- Sc2CuGa2 [P4/mbm]: r2SCAN meta-GGA ρλ along the worst axis 18.5 ×10⁻¹⁶ Ω m²